Computed values

Q: What does r²SCAN give for MgZrO3 (R3c)?
A: The shear modulus of elasticity is 89 GPa and the E-modulus is 226 GPa.

Task: estimate the r²SCAN result for the Y-In compound Y$_{2}$In (P6$_{3}$/mmc).
Answer: shear modulus of elasticity 30 GPa and E-modulus 77 GPa

Q: What does r²SCAN give for Al$_{2}$As$_{2}$K$_{2}$O$_{7}$ (P$\bar{3}$m1)?
A: The shear modulus of elasticity is 29 GPa and the E-modulus is 75 GPa.

Task: estimate the r²SCAN result for Ba$_{3}$F$_{2}$N$_{2}$Ra (Cm).
Answer: shear modulus of elasticity 23 GPa and E-modulus 59 GPa

Task: estimate the r²SCAN result for YAgHg$_{2}$F$_{8}$ (yttrium silver mercury fluoride) (I422).
Answer: shear modulus of elasticity 20 GPa and E-modulus 56 GPa

Q: What does r2SCAN+U give for SrMgFe$_{4}$O$_{7}$ (strontium magnesium iron oxide) (Cc)?
A: The shear modulus of elasticity is 41 GPa and the E-modulus is 109 GPa.

Q: What does r²SCAN give for ScIr2O6 (P-31m)?
A: The shear modulus of elasticity is 51 GPa and the E-modulus is 140 GPa.

Task: estimate the r²SCAN result for V2AlN (P63/mmc).
Answer: shear modulus of elasticity 134 GPa and E-modulus 318 GPa

Q: What does LDA give for NaPd3H2 (Cmmm)?
A: The shear modulus of elasticity is 47 GPa and the E-modulus is 127 GPa.

Q: What does r²SCAN give for HgCd2 (I4/mmm)?
A: The shear modulus of elasticity is 12 GPa and the E-modulus is 33 GPa.

Q: What does r²SCAN give for CsY$_{2}$CuS$_{4}$ (cesium yttrium copper sulfide) (Cmcm)?
A: The shear modulus of elasticity is 34 GPa and the E-modulus is 85 GPa.

Q: What does r²SCAN give for TaFeGe (tantalum iron germanide) (Pnma)?
A: The shear modulus of elasticity is 87 GPa and the E-modulus is 225 GPa.